Calculated properties

When Ag2HgS2SiTe2 (Aem2, no. 39) is calculated with PBEsol, the hole mass (harmonic mean over directions) is 0.187 m_e and the median energy of the optical transitions is 3.564 eV.
We ran LDA on Cd2MgS5Sn2 (R-3m, no. 166) (remark: doubtful: the gap is so narrow that the bands may be inverted) and found that its hole mass (harmonic mean over directions) is 0.376 m_e.